Calculated properties

- α-cristobalite SiO2(101) surface with 4.9 single silanol groups per nm², C atom (in C12H31GaN3; bonded to 3 H and C; C-C 1.51 Å) of reacted Ga(NEt2)3 (turned into C12H31GaN3 (with H from the slab, on O)), adsorbate coverage of 0.61 per nm²: PBEsol ΔSCF on r²SCAN+rVV10 geometries (remark: not checked against measurements; other products may be lower) core-level C 1s binding-energy shift (relative to C bonded to 3 H and C in gaseous Ga(NEt2)3) 0.98 eV
- β-Si3N4 (10-10) surface without adsorbates, C atom (in C3H9Si; bonded to 3 H and Si; C-Si 1.88 Å) of reacted SiMe3Cl (split into C3H9Si (on N) and Cl (on Si)), adsorbate coverage of 0.76 per nm²: HSE06 ΔSCF on r²SCAN+rVV10 geometries (remark: not checked against measurements; other products may be lower) C 1s XPS chemical shift vs. C bonded to 3 H and one Si in gas-phase TMCS -0.59 eV